Calculations on ordered MgSe0.5S0.5 in Fmm2, #42 with LAK yield an energy of mixing ΔE_mix (reference states: MgSe and MgS, both in space group I-43m) of 2.482 meV atom⁻¹.